Interstitial Bi in antiperovskite Ca3BiN (Pm-3m) was studied in r2SCAN with HSE06 band edges, where its E(0/1-) - E_VBM equals 0.20 eV and its E_CBM - E(0/1-) equals 0.85 eV.
Within r2SCAN with HSE06 band edges, Mg substituting for Ga (MgGa) in ordered CuIn0.5Ga0.5S2 (#82) is found to have an E(0/1-) - E_VBM of 0.08 eV and an E_CBM - E(0/1-) of 1.59 eV.